Calculated properties

| Crystal | Space group | System | Theory | Median optical excitation energy [eV] |
|---|---|---|---|---|
| SnSiO4 | Cmmm | - | DD-RSH-CAM | 14.91 |
| AuO | C2/m | - | rev-vdW-DF2 | 1.592 |
| GeSe2 | I-42d | - | evGW@r2SCAN | 6.364 |
| TiO2-II | Pbcn | - | SCAN+rVV10 | 5.573 |
| Ga4Se4TeS | Pmm2 | 2 + 2 superlattice | B3LYP | 6.423 |
| Mg3ZnSe2S2 | Pm | 2 + 2 superlattice | HSE03 | 7.294 |
| ZrSnS4 | C2/m | - | r2SCAN+D3(BJ) | 5.041 |
| Ba2CPNI2 | Cm | - | evGW0+BSE | 6.908 |